In5NPSb3 (Cm) by r2SCAN → formation energy -0.09 eV per atom
MgAg2SnS4 (I222, no. 23) by PET-OMAD-S (machine-learned potential) → formation energy -0.50 eV per atom
Sc3Ta2N5O2 (I4/mmm) by HSE06 (remark: doubtful: it includes the strain energy of another functional's geometry) → formation energy -1.68 eV per atom
CaIr2In2 (I4/mmm, no. 139), starting from orthorhombic Fmmm by MACE-MPA-0 (machine-learned potential) → formation energy -0.29 eV per atom
rubidium tellurate (Rb2TeO4) (I4/mmm, no. 139) by PBEsol → formation energy -1.45 eV per atom
IrNi3Ag4 (R3m, no. 160) by N12 (remark: doubtful: it includes the strain energy of another functional's geometry) → formation energy 0.24 eV per atom
ordered Hf2Te0.5S0.5 (Amm2, no. 38) by r2SCAN → formation energy -0.78 eV per atom
Nb7W (I4/mmm, no. 139) by HSE06 → formation energy -0.01 eV per atom
CuInGa4Se8 (P-42m) by BLYP → formation energy -0.59 eV per atom
Mg3Pt2Sn2 (R-3m, no. 166) by HSE06 → formation energy -0.65 eV per atom
Co2CuAl4 (C2/m) by HSE06 (remark: doubtful: it includes the strain energy of another functional's geometry) → formation energy -0.14 eV per atom
Pt2Ni2AgRu3 (P1) by PBEsol (remark: doubtful: it relaxed to a cell whose proportions differ from the given one's by over 8%) → formation energy 0.19 eV per atom
LiTaIrAl (F-43m) by r2SCAN → formation energy -0.75 eV per atom
ordered Zr0.5Ti0.5Te3 (P-1, no. 2) by rVV10 → formation energy -0.54 eV per atom
AgNbWO6 (P-421m, no. 113) by PBEsol → formation energy -2.04 eV per atom
Sc2InS (R3m, no. 160) by optB88-vdW → formation energy -1.30 eV per atom
SrSiS3 (Pm-3m, no. 221) by HSE06 → formation energy -0.89 eV per atom
molybdenum dioxide (MoO2) (Pa-3, no. 205) by r2SCAN → formation energy -1.97 eV per atom; vs expt.: MoO2 (P21/c): formation enthalpy = -588.9 kJ/mol (298 K)
Pb2Zn5S7 (R3m, no. 160) by PBEsol+D3(BJ) (remark: doubtful: it includes the strain energy of another functional's geometry) → formation energy -0.67 eV per atom
H2Hg2O3 (P-3m1) by BEEF-vdW → formation energy -0.43 eV per atom
YSc4Ir5 (P4/mmm, no. 123) by r2SCAN → formation energy -1.08 eV per atom
Ti6NiPt (Pm-3, no. 200) by PET-OMat-S (machine-learned potential) → formation energy -0.42 eV per atom
GeO2 (C2/m) by r²SCAN+rVV10 → formation energy -1.71 eV per atom; vs expt.: GeO2 (phase not stated): formation enthalpy = -580 kJ/mol, or -2.004 eV/atom (298 K)
TiCuPtAl (F-43m, no. 216) by HSE06 → formation energy -0.84 eV per atom